Formula	Symmetry	Case	Theory	Remark	Result
KOCN	Pbcm	-	r2SCAN meta-GGA	-	highest zone-centre vibrational wavenumber excluding the longitudinal-optical (LO) shift 2225 cm⁻¹; frequency ω of the phonon with the highest Raman intensity 146 cm⁻¹; Raman scattering efficiency of the strongest peak above 50 cm⁻¹ 86.7 10⁻⁹ per cm and steradian; total Raman scattering efficiency above 50 cm⁻¹ (excluding LO modes) 363.3 10⁻⁹ per cm and steradian; area of the strongest Raman peak normalized to the total area above 50 cm⁻¹ (LO phonons omitted) 24 %
RbBiS2	R-3m	-	PBEsol, with the gap widened to HSE06's	-	ε∞ (scissor-corrected to the HSE06 gap) 6.9; static dielectric constant with the band gap corrected to the HSE06 value 36.5
NaBiBr2F2	Pmma	-	PBE+D3	-	D_calc 5.91 g cm⁻³
TlF	Cmcm	-	r²SCAN+rVV10	without LO-TO splitting	maximum zone-center phonon frequency (no LO-TO splitting) 243 cm⁻¹
Y2Br3Cl3	R3	-	r²SCAN+rVV10	-	volume 32.2 Å3/atom
La2ScRu	Pnma	-	DFT (PBEsol)	-	magnetic moment per atom 0.00 Bohr magnetons per atom
BaB2O4	C2	-	HSE06 hybrid DFT	-	calculated minimum direct band gap 6.58 eV
CsTa(BO3)2	R-3m	temperature: 300	r2SCAN meta-GGA	-	κL along the highest-κ direction at 300 K (r2SCAN, BTE) 2.36 W/(m K); smallest principal value of the lattice thermal conductivity tensor at 300 K calculated with the r²SCAN functional 0.54 W/(m K); ratio of the largest to the smallest principal lattice thermal conductivity at 300 K calculated with r2SCAN 4.4; average LTC at 300 K excluding isotope scattering, from r2SCAN Boltzmann transport calculations 1.76 W/(m K); mean relative phonon linewidth at 300 K (r2SCAN) 6.4 %; proportion of κL due to wave-like phonon tunnelling at 300 K (Boltzmann equation, r2SCAN) 17 %
Mg5HfAl2B4	P-6m2	wavelength: 532, thickness: 10	DFT (PBEsol)	-	lowest principal plasma energy 4.06 eV; reflectance (532 nm) 77 %; localised surface plasmon Q factor (−ε1/ε2) for 532 nm light 1.52; L* 91; a* value -2; CIE 1976 colour parameter b* 8
Dy3Hg3Sn2	Cmcm	-	DFT (PBEsol)	-	mean linear thermal expansion coefficient at 300 K (full QHA, PBEsol) 17.0 ppm/°C; absolute ratio of negative- to positive-Grüneisen mode contributions to thermal expansion at 300 K (PBEsol) 0.0 %
RbNa2Nb3O9	Pmc21	-	r²SCAN+rVV10, at 0 K, by one route	-	Psp 51.6 μC cm⁻²
Cs2LiBiO4	I-4	-	r2SCAN meta-GGA	-	highest zone-centre vibrational wavenumber excluding the longitudinal-optical (LO) shift 633 cm⁻¹; frequency ω of the phonon with the highest Raman intensity 633 cm⁻¹; Raman scattering efficiency of the strongest peak above 50 cm⁻¹ 933.9 10⁻⁹ per cm and steradian; total Raman scattering efficiency above 50 cm⁻¹ (excluding LO modes) 1637.4 10⁻⁹ per cm and steradian; area of the strongest Raman peak normalized to the total area above 50 cm⁻¹ (LO phonons omitted) 57 %
Rb2Mg2W3O12	P213	-	HSE06 hybrid DFT	-	calculated minimum direct band gap 6.07 eV
rhombohedral CsPbF3	-	-	HSE06 hybrid DFT	-	calculated minimum direct band gap 4.78 eV
BaLa2Sn3O10	P4/mmm	-	the Bethe-Salpeter equation (on r²SCAN's bands)	-	BSE-calculated electron–hole binding energy of the lowest-lying spin-singlet exciton 0.278 eV; splitting between the lowest singlet and the lowest bright exciton 43 meV
CsCl-type LuCd	Pm-3m	-	r2SCAN meta-GGA	-	calculated band gap 0.00 eV